formula  space group  system  theory  remark  result
In2Ti2O7  Fd-3m  -  r2SCAN+rVV10  -  energy of formation -2.62 eV per atom
Pd3Sn4  C2/m, monoclinic  element: Sn  r²SCAN  -  range of the isomer shifts of ¹¹⁹Sn's sites 0.04 mm/s; quadrupole splitting of ¹¹⁹Sn 1.12 mm/s
NiTa2O6  P4_2/mnm, tetragonal  (100) surface  r²SCAN  -  surface energy 1.36 J/m²
Pb5Bi2S8  P-3m1, trigonal  (0001) surface  r²SCAN  -  surface energy 0.03 J/m²
Hf2Zr3N4  P-3m1, trigonal  -  r2SCAN+rVV10  -  net moment 0.00 μB per atom
Ba2Ge  Pnma, orthorhombic  -  r2SCAN+rVV10  -  elongation of the equilibrium shape 1.08; flatness of the equilibrium shape 1.03; share of the equilibrium shape on its main form of face 21 %; mean surface energy of the equilibrium shape 0.62 J/m²; formation energy of a 5 nm particle -0.475 eV per atom; sphericity of the equilibrium shape 0.95
La2Zn5Al  Cmcm  -  r2SCAN+rVV10  -  energy of formation -0.39 eV per atom
Sc3As2  Pnma, orthorhombic  (013) surface  r²SCAN  on (013), with the saddle 0.59 eV below the gas  barrier to splitting gaseous NH3 in r2SCAN 0.00 eV
Bi2Si3O9  P63/m  -  r²SCAN  -  net moment 0.00 μB per atom
Zr4RuPd  P4/mmm, tetragonal  -  r²SCAN  -  shear modulus 57 GPa; Young's modulus 150 GPa
Pb18TiSiO22  I4, tetragonal  -  HSE06+D3  -  net moment 0.00 μB per atom
Ag2GeTeO6  R3, rhombohedral  -  r²SCAN  -  volume 12.9 Å³ per atom
rock-salt TaC  Fm-3m, cubic  (100) surface  RPBE  -  adsorption energy of H by RPBE 0.14 eV; adsorption energy of N by RPBE 0.35 eV; adsorption energy of H less that of N by RPBE -0.216 eV
BaSrSb3  Pnna, orthorhombic  (310) surface  r2SCAN+rVV10  perhaps lowered by a distortion  surface energy 0.53 J/m²
NaInCl4  Pbcn  -  r2SCAN+rVV10  -  shear modulus 10 GPa; Young's modulus 27 GPa
Na4Al3Si3O12(OH)  R3c, rhombohedral  (11-20) surface  r2SCAN+rVV10  a learned potential puts a cut that couldn't be used 0.17 J/m² lower  semilocal electron affinity 2.58 eV; semilocal ionisation energy 7.29 eV